Calculations on interstitial H next to interstitial H in α-Al2O3 [R-3c] (charge +2, atom: Al with 6 O at 1.81 to 2.21 Å, 4.0 Å from the defect) with r2SCAN meta-GGA yield a Bader charge of Al (ground state) of 2.51 e and a change in the Bader charge of Al (from the perfect crystal) of 0.00 e.